1. non-crystalline HfO<sub>2</sub> with 6.7 surface OH groups per square nanometer, reaction O-H* + MoCl5 → O-MoCl4* + HCl, 10 Pa gas pressure, 1.19 nm² cell: transition-state theory on r²SCAN+rVV10 (remark: not checked against measurements; one patch of a glass that a learned potential made; other bonds change too; with estimated vibrations) E<sub>a</sub>,des of the gaseous product at 250 °C (Arrhenius) 0.53 eV, log10 of the product desorption prefactor in s⁻¹ (250 °C) 16.8, decadic logarithm of the rate constant for release of the gaseous product from the surface in s⁻¹ at 250 °C 11.7
2. amorphous SiO2 with 4.1 OH per nm², reaction C3H9OSi* + H* → C3H10OSi at a full inhibitor layer of (dimethylamino)trimethylsilane (bound by SiMe3(NMe2) + H* → SiC3H9* + C2H7N; 2.8 per nm²), 1.45 nm² cell: transition-state theory on HSE06-D3(BJ)//r²SCAN+rVV10 (remark: r2SCAN+rVV10 missed its lab check on layers' densities and losses; one patch of a glass that a learned potential made; the slab has a lower form; with estimated vibrations) E<sub>a</sub>,des of the gaseous product at 250 °C (Arrhenius) 0.63 eV, decadic logarithm of the rate constant for release of the gaseous product from the surface in s⁻¹ at 250 °C 11.3
3. β-Si<sub>3</sub>N<sub>4</sub>(0001) surface terminated with 6.0 OH nm⁻² and 6.0 NH nm⁻², reaction O-H* + Ru(EtCp)(dmpd) → O-Ru(EtCp)* + Hdmpd (Ru(EtCp)(dmpd) = (2,4-dimethylpentadienyl)(ethylcyclopentadienyl)ruthenium), 10 Pa gas pressure, 1.50 nm² cell: transition-state theory on HSE06-D3(BJ)//r²SCAN+rVV10 (remark: not checked against measurements; the slab has a lower form) E<sub>a</sub>,des of the gaseous product at 250 °C (Arrhenius) 1.35 eV, decadic logarithm of the rate constant for release of the gaseous product from the surface in s⁻¹ at 250 °C 7.9
4. amorphous Al2O3 with 7.2 OH per nm², reaction O-H* + WOCl4 → O-WOCl3* + HCl, 1.11 nm² cell, gas at 10 Pa: transition-state theory on r²SCAN+rVV10 (remark: not checked against measurements; one patch of a glass that a learned potential made; other bonds change too; the slab has a lower form) E<sub>a</sub>,des of the gaseous product at 250 °C (Arrhenius) 0.42 eV, log10 of the product desorption prefactor in s⁻¹ (250 °C) 14.2, decadic logarithm of the rate constant for release of the gaseous product from the surface in s⁻¹ at 250 °C 10.2
5. non-crystalline Ta<sub>2</sub>O<sub>5</sub> with 4.7 surface OH groups per square nanometer, reaction [C2H3O2]* + Ru(tmm)(CO)3 → [C2H3O2]Ru(tmm)(CO)2* + CO (Ru(tmm)(CO)3 = tricarbonyl(trimethylenemethane)ruthenium) at a full inhibitor layer of acetic acid (bound by AcOH + OH* → C2H3O2* + H2O; 3.9 per nm²), less one molecule per cell,, 10 Pa gas pressure, 1.27 nm² cell: transition-state theory on optB88-vdW//r²SCAN+rVV10 (remark: not checked against measurements; one patch of a glass that a learned potential made; the slab has a lower form; with estimated vibrations) E<sub>a</sub>,des of the gaseous product at 250 °C (Arrhenius) 0.23 eV, decadic logarithm of the rate constant for release of the gaseous product from the surface in s⁻¹ at 250 °C 12.1
6. Cu<sub>2</sub>O(100) model of the Cu native oxide, with 5.6 bridging OH sites per nm², reaction C5H7O2* + H* → Hacac at a full inhibitor layer of acetylacetone (enol) (bound by Hacac + OH* → C5H7O2* + H2O; 2.8 per nm²), simulation cell cross-section 1.43 nm²: transition-state theory on rev-vdW-DF2//r²SCAN+rVV10 (remark: r2SCAN+rVV10 missed its lab check on layers' densities and losses) E<sub>a</sub>,des of the gaseous product at 250 °C (Arrhenius) 0.90 eV, decadic logarithm of the rate constant for release of the gaseous product from the surface in s⁻¹ at 250 °C 9.8